cubic Pb (space group No. 225) was studied in r2SCAN (remark: not checked against measurements; the phonons aren't converged; the lattice has imaginary phonons at 295 K in one or more functionals), where its product ρλ of resistivity and mean free path (constant mean free path) equals 8.17 ×10⁻¹⁶ Ω m².

Within ωB97M-V/SMD//B3LYP-D4 with no outer waters, the aqueous conversion of [Pb(NH3)(H2O)5]²⁺ (distorted pentagonal pyramidal, singlet) to [Pb(NH3)(H2O)4]²⁺ (square pyramidal, singlet) (liquid water as the balancing species) (remark: not checked against measurements) is found to have a standard Gibbs energy change at 25 °C of -3.9 kJ/mol.

Within ωB97M-V//ωB97X-D3(BJ), the gas-phase dissociation GeMe3(NEtMe) → GeMe3 + NEtMe (remark: not checked against measurements) is found to have a bond dissociation energy at 0 K of 3.19 eV.

H at a vacancy trap on the C sublattice of cubic TaC (space group No. 225) was studied in r2SCAN (remark: not checked against measurements), where its log10 of the vacancies per host atom needed to trap half of the H (100 °C) equals -28.8, its log10 of the vacancies per host atom needed to trap half of the H (400 °C) equals -16.0 and its log10 of the vacancies per host atom needed to trap half of the H (800 °C) equals -10.2.

Within rev-vdW-DF2 with spin-orbit coupling, a van der Waals stack of 4 WS2 monolayers in AbA/CaC/BcB/CbC registry (site letters run upward through the stack, cations lowercase and anions uppercase) (remark: not checked against measurements) is found to have a share of the conduction band minimum on layer 1 from the bottom of 7 %, a share of the conduction band minimum on layer 2 from the bottom of 29 %, a share of the conduction band minimum on layer 3 from the bottom of 52 % and a share of the conduction band minimum on layer 4 from the bottom of 12 %.

Within CCSD(T)//PBE0-D3(BJ), the gas-phase reaction Se(SiMe3)2 → Se(SiMe3) + SiMe3 is found to have a bond dissociation enthalpy at 298 K of 349.3 kJ/mol.

N on the O site in hexagonal La2O3 (space group No. 164) (Wyckoff 1a site, coordinated by 6 La and 6 O, mean neighbour distance 2.94 Å) was studied in HSE06 (remark: not checked against measurements), where its zero phonon line (electron capture at charge 0) equals 2.97 eV, its relaxation energy (electron capture at charge 0) equals 1.00 eV, its mean phonon energy (electron capture at charge 0) equals 44 meV, its lower bound on the Huang Rhys factor (electron capture at charge 0) equals 23.0, its classical barrier to nonradiative capture (electron capture at charge 0) equals 0.97 eV and its emission peak if radiative (electron capture at charge 0) equals 1.97 eV.

Within PBEsol, the band of the Ge-Cl stretch of Cl bonded to Ge (one mode per cell) at the reacting site after the step SiH3Cl(g) → SiH3* + Cl* (at the two atoms of one dimer (bare Ge and bare Ge)) on Si(001)-(2×1) slab with the remaining surface sites passivated by hydrogen (cell area 2.4 nm²) (remark: not checked against measurements; the product may have lower forms; rough, from few k-points) is found to have an infrared intensity (per cell, summed over both in-plane directions) of 21 km/mol.

H2 on acac-precovered Rh(111) (2.5 acac/nm²) (1.57 nm² cell, acac: acetylacetonate) was studied in rev-vdW-DF2, where its shortest bond from adsorbate H to surface Rh equals 1.70 Å and its H-H bond length within the adsorbate equals 0.90 Å.

N(CH3)4⁺-assisted Si–O cleavage by aqueous OH⁻ in the Si(OSiH3)F2-OSiH3 model of SiO2 (reactants plus 3 explicit H2O, preformed etchant complex conc. 1 M, associative mechanism) was studied in PBE0-D3(BJ)/SMD//B3LYP-D4 (remark: this method missed its lab check; the change with temperature is unreliable), where its log10 of the Eyring rate per bond in s⁻¹ (80 °C, 1 mol/L of preassociated etchant) equals 4.2.

Within HSE06//r2SCAN+rVV10, the removal of one surface atom as HfF4(g) on initially clean a-HfO2 after O → 2 F exchange at 5.0 O sites per nm² (1.20 nm² surface cell) (remark: not checked against measurements; a rebuilt layer, which a real surface needn't reach; an upper bound; one patch of a glass that a learned potential made) is found to have a removal energy (at the easiest site found, with any ligands taken from the surface) of 2.46 eV.

A vacancy–Ge defect pair (V_Si–Ge_Si) in MnP-type NiSi (in the lowest-energy configuration along its migration path) was studied in PBEsol (remark: a rival form or path lies close; not checked against measurements), where its relaxation volume equals -1.8 Å³.

The reaction O-H* + RuCpEt(CO)2 → O-RuEt(CO)2* + CpH (RuCpEt(CO)2 = dicarbonyl(cyclopentadienyl)(ethyl)ruthenium) on methylated a-SiO2 (SiOCH model) with 2.8 Si-CH3 and 1.4 OH per nm² (1.45 nm² supercell) was studied in r2SCAN+rVV10 (remark: this method missed its lab check on barriers; one patch of a glass that a learned potential made; the slab may have a lower form), where its activation barrier (from the adsorbed state) equals 1.29 eV and its transition-state energy (relative to the separated reactants) equals 0.52 eV.

The (011) surface of TiSi2 (space group Fddd) (outer planes as cut: Ti2/Si2/Si2/Ti2 at depths of 0.0/1.0/2.0/3.0 Å, axes: 4.8 × 8.3 × 8.5 Å) was studied in r2SCAN+rVV10//rev-vdW-DF2 (remark: not checked against measurements), where its work function equals 3.1 eV. In the lab, TiSi2 (Fddd) shows a work function of 3.95 eV.

the gas-phase dissociative electron attachment e⁻ + AlCl2(NEt2) → AlCl2⁻ + NEt2 was studied in B2GP-PLYP-D3(BJ)//ωB97X-D3(BJ) (remark: not checked against measurements), where its thermochemical threshold energy at 0 K equals 1.74 eV.

Within PBE0-D3(BJ)//ωB97X-D3(BJ), the gas-phase dissociative electron attachment e⁻ + SiMe(vinyl) → Si(vinyl) + CH3⁻ (remark: not checked against measurements) is found to have a thermochemical threshold energy at 0 K of 3.11 eV.

Within TASK, a near-interfacial C_i defect in the SiO2-on-4H-SiC(1-100) structure (0.1 Å into the amorphous SiO2 from interface 1, bonded to 1 C + 1 O + 1 Si at charge +2, bonded to 1 C + 3 Si at charge -2) (remark: one site in one model; a metastable level in HSE06; the same calculation in HSE06 missed its lab check) is found to have a transition level above valence band of 4H-SiC (+2/+1) of 0.14 eV.

Within PBEsol + Kubo-Greenwood, randomly distributed O interstitials in tetragonal Al3Nb (space group No. 139) (D0_22 phase, defect concentration 3.1 per 100 lattice sites, no lattice vibrations, isotropic average) (remark: not checked against measurements; over 15% unsure, as the sampled cells differ; the extrapolation to zero broadening is over 20% unsure; the cells have too few levels near the Fermi level for a sure extrapolation; may be somewhat high, as the method gives the perfect crystal a resistivity too; the host has few or slow carriers, so it may be off severalfold) is found to have a residual resistivity of 226 μΩ cm and a residual resistivity per defect concentration of 72 μΩ cm per % of sites.

O interstitial near the amorphous Al2O3/amorphous InGaZn4O7 interface (0.3 Å into the amorphous Al2O3 from interface 2, bonded to 1 Al + 1 O at charge 0, bonded to 2 Al + 1 Ga at charge -2) was studied in HSE06 (remark: one site in one model; shallow levels aren't counted), where its stable charge with the Fermi level at the VBM of amorphous InGaZn4O7 equals 0.00 e and its stable charge with the Fermi level at the CBM of amorphous InGaZn4O7 equals -2 e.

A Zn atom (bonded to 4 O; 3.98 Å from the defect) at an O vacancy (charge 0; the missing O was bonded to 3 In and 1 Ga; nearest metals Ga at 1.6 Å, In at 1.9 Å, In at 2.4 Å, In at 2.4 Å and Ga at 3.5 Å) in amorphous In-Ga-Zn oxide (In:Ga:Zn = 2:1:2) was studied in r2SCAN (remark: not checked against measurements; a learned potential made the glass; with the core hole its sign may differ), where its initial-state Zn 1s binding-energy shift (relative to its element's mean in the defect-free film) equals 0.22 eV and its initial-state Zn 1s binding-energy shift (relative to the same atom without the defect) equals 0.11 eV.

Within r2SCAN, tellurium on a nitrogen site at an I1-type (0001) stacking fault in hexagonal GaN (space group No. 186) (charge state +1) (remark: not checked against measurements) is found to have a segregation energy (on the site nearest the fault plane, negative if bound, from the side of the polar fault on which the guest's energy is lower) of 0.004 eV and a segregation energy (on the lowest site near the fault, negative if bound, from the side of the polar fault on which the guest's energy is lower) of -0.050 eV.

the electron-induced dipolar dissociation of gaseous WO(OH) into WO⁺ and OH⁻ was studied in CCSD(T)//ωB97X-D3(BJ) (remark: not checked against measurements), where its thermochemical threshold energy at 0 K equals 10.91 eV.

initially bare rutile-phase TiO2(110) with O replaced by Cl (2 Cl per O) at an areal density of 5.2 O nm⁻² (1.15 nm² surface cell) was studied in r2SCAN+rVV10 (remark: a rebuilt layer, which a real surface needn't reach; sensitive to the slab's thickness), where its mean Bader charge before the modification (surface Ti bonded to 1 Cl of the added atoms) equals 2.33 e, its mean Bader charge after the modification (surface Ti bonded to 1 Cl of the added atoms) equals 2.31 e, its mean length of the intact back bonds to O before the modification (surface Ti bonded to 1 Cl of the added atoms) equals 1.961 Å and its mean length of the intact back bonds to O after the modification (surface Ti bonded to 1 Cl of the added atoms) equals 1.932 Å.

Within r2SCAN, SiGe (F-43m) with B on 3.7% of the Ge sites (8.7×10²⁰ cm⁻³) (ordered alloy, periodic array of neutral dopants, at the undoped r2SCAN lattice, no spin-orbit coupling) (remark: not checked against measurements) is found to have a dopant scattering potential for holes (rms matrix element times cell volume, between states 0.65 Å⁻¹ apart and 0.43 eV from the band edge) of 10 eV Å³.

the gas-phase dissociative electron attachment e⁻ + Si3Cl8 → SiCl3SiCl2SiCl2 + Cl⁻ (parent molecule: octachlorotrisilane) was studied in B2GP-PLYP-D3(BJ)//ωB97X-D3(BJ) (remark: not checked against measurements), where its thermochemical threshold energy at 0 K equals 0.98 eV.

The reaction P (adatom) + Si (top layer) → P (top layer) + Si (adatom) (an adatom's exchange into the top layer) on clean Si(001)-2×1, strained by +3.0% in its plane (2.51 nm² cell) was studied in r2SCAN+rVV10 (remark: not checked against measurements; a bare dimer is flat rather than buckled in some state; a structure isn't fully relaxed; its electronic state is in doubt; on this stretched face a flat dimer may be lower), where its activation barrier equals 1.10 eV and its reverse barrier equals 1.40 eV.

layered hexagonal phase of AlN containing zinc at 33.3% and tantalum at 16.7% of the cation sites, constrained to stay flat (no applied stress, one SQS realization with cell contents Al24Zn16Ta8N48) was studied in r2SCAN+rVV10 (remark: not checked against measurements), where its lattice constant a equals 3.380 Å and its lattice constant c equals 4.395 Å.

wurtzite-type GaN with lithium substituted on 12.5% and niobium on 12.5% of the cation sites (no applied stress, one SQS realization with cell contents Ga36Li6Nb6N48) was studied in r2SCAN+rVV10 (remark: not checked against measurements; the gap is narrow, which makes responses unsure; functionals disagree widely), where its electromechanical coupling kt² equals 0.0 %.

the reaction MoOCl3* + Al* → MoOCl2* + AlCl* on Mo(110) was studied in RPBE//rev-vdW-DF2 (remark: the saddle is mainly another motion than the bond's breaking; further bonds break past the saddle), where its activation barrier from the separately adsorbed reactants equals 0.48 eV.

NH3 adsorbed on a (111) iridium surface already carrying 1.9 ethylcyclopentadienyl ligands per square nanometer (surface cell area 1.61 nm²) was studied in RPBE//rev-vdW-DF2 (remark: the same calculation in rev-vdW-DF2 missed its lab check on clean surfaces; the clean surface's cell may differ in width), where its change in adsorption energy from the clean surface (positive if weaker) equals 0.46 eV.

Within TASK, ScRuSi (space group Pnma) (remark: not checked against measurements) is found to have a Fermi surface area summed over both spins of 22.4 Å⁻², a mean Fermi velocity of 3.18 ×10⁵ m/s and a density of states at the Fermi level of 0.786 states/(eV atom).

An O atom (bonded to 4 In; 3.79 Å from the defect) at an O vacancy (charge +2; the missing O was bonded to 3 In; nearest metals In at 2.5 Å, In at 2.7 Å, In at 2.8 Å, In at 2.9 Å and In at 3.6 Å) in amorphous In2O3 was studied in r2SCAN (remark: such values missed their lab check; a learned potential made the glass), where its quadrupole coupling C_Q of ¹⁷O equals -2.52 MHz and its field-gradient asymmetry η equals 0.51.